Simulation summary

karrooite (MgTi2O5) (space group Cmcm), Ge substituting for Mg, 1 in 6 / HISS / theoretical largest energy gap near the Fermi level: 3.389 eV / theoretical occupied-unoccupied gap: 1.847 eV; vs lab value: undoped MgTi2O5 (pseudobrookite, Cmcm): band gap = 3.4 eV
As4Ga3In4P3 (space group Cm, no. 8), Ti_In (next to 3 As and 1 P), substitution level 1/12 / r2SCAN+D3(BJ)-ATM (remark: doubtful: the moment doesn't fit the electron count, so bands are partly filled on this k-mesh) / theoretical largest energy gap near the Fermi level: 0.235 eV / theoretical occupied-unoccupied gap: 0.000 eV
Al2InP3 (space group R3, no. 146), v_P^{0} (site 3 of 4), 48-atom supercell / HSE / theoretical largest energy gap near the Fermi level: 1.479 eV / theoretical occupied-unoccupied gap: 0.000 eV / cell spin magnetic moment: 1 Bohr magnetons / maximum local spin moment: 0.072 Bohr magnetons
CsO8S2V (space group P-3, no. 147), H_i^{0}, 36-atom supercell / GGA-PBEsol / theoretical largest energy gap near the Fermi level: 2.595 eV / theoretical occupied-unoccupied gap: 0.016 eV